Computed values

CoNiSi₄ (001) (C2/m, monoclinic), 12.9-Å-thick slab; LDA; electron work function: 5.2 eV
ordered In₀.₇₅Ga₀.₂₅Se₀.₇₅S₀.₂₅, Pb incorporated on the In sublattice (next to 1 In, 1 S and 2 Se) in a sheet, 16.7% Pb doping; r²SCAN; electron work function: 4.7 eV